Q: What does r2SCAN give for Rh$_{7}$Te in Fm-3m?
A: The formation energy is 0.0 eV atom⁻¹.

Task: estimate the r2SCAN result for Al$_{2}$ZnAu$_{8}$ in C2/m.
Answer: resistivity–mean free path product along the worst axis 18.0 ×10⁻¹⁶ Ω m²

Task: estimate the r2SCAN result for AuPd$_{3}$ in Imm2.
Answer: average Bader volume of Pd 15.2 Å^3 and average Bader volume of Au 17.0 Å^3

Q: What does r2SCAN give for Mg4Ag4Zn3 in I4/mmm?
A: The avg. Bader charge (Mg) is 1.56 e, the avg. Bader charge (Ag) is -0.95 e and the avg. Bader charge (Zn) is -0.81 e.

Task: estimate the r2SCAN+U result for fresnoite-type Na$_{2}$VO$_{8}$P$_{2}$.
Answer: n(V 3d) per atom summed over filled states 3.0, barycentre of the filled part of the V 3d band referenced to the valence band edge E$_{v}$ -3.46 eV, n(P 3p) per atom summed over filled states 1.1, barycentre of the filled part of the P 3p band referenced to the valence band edge E$_{v}$ -6.68 eV, n(O 2p) per atom summed over filled states 5.0 and barycentre of the filled part of the O 2p band referenced to the valence band edge E$_{v}$ -4.27 eV

Q: What does r2SCAN give for the 99Ru Mössbauer spectrum of CeRuSn in C2/m?
A: The chemical isomer shift of Ru relative to ruthenium metal is -0.49 mm/s, the Ru quadrupole coupling constant is 1.78 mm/s, the EFG V$_{zz}$ (Ru) is 23.0 ×10²¹ V/m² and the quadrupole asymmetry parameter for ruthenium is 0.10.

Task: estimate the r2SCAN+rVV10 result for CuCs$_{2}$Cl$_{7}$ in I4/mmm.
Answer: EFG V$_{zz}$ (Cs) 0.04 ×10²¹ V/m², quadrupole asymmetry parameter for cesium 0.00, size of the Cs NMR quadrupolar coupling C$_{Q}$ 0.0034 MHz, max. NQR freq. (Cs) 0.0007 MHz, EFG V$_{zz}$ (Cu) -11.8 ×10²¹ V/m² and quadrupole asymmetry parameter for copper 0.00

Q: What does r2SCAN give for Pd5Au4Zn in P4/mmm?
A: The CIELAB lightness L* is 80, the a* coordinate in CIELAB color space is 2, the b* coordinate in CIELAB colour space is 5 and the C*$_{ab}$ is 5.

Task: estimate the r2SCAN result for Ti$_{2}$HgPbO$_{6}$ in C2/c.
Answer: formation energy relative to the convex hull 65 meV per atom, cohesive energy per atom 5.26 eV atom⁻¹, mass density 6.40 g/cm^3 and ΔE$_{f}$ with SOC -2.257 eV atom⁻¹

Q: What does r2SCAN+SOC give for In$_{4}$NbTi$_{5}$ in P4/mmm?
A: The niobium orbital moment m$_{orb}$ for S ∥ c is -0.003 Bohr magnetons and the orbital contribution to the Nb magnetic moment with spins oriented along the a axis is -0.002 Bohr magnetons.

Q: What does r2SCAN give for Rh$_{6}$FeMo in P4/mmm?
A: The magnetic moment per atom is 0.0 μB per atom.

Q: What does r2SCAN+U give for MnSnF6 in R-3?
A: The electron density-of-states effective mass is 0.62 m₀, the N$_{C}$ (300 K) is 1.2e+19 cm^-3, the energy separation to the next conduction band of the same spin is 1.47 eV, the hole effective mass m$_{h}$* is 3.7 m₀, the hole density-of-states effective mass is 5.6 m₀ and the N$_{V}$ (300 K) is 3.3e+20 cm^-3.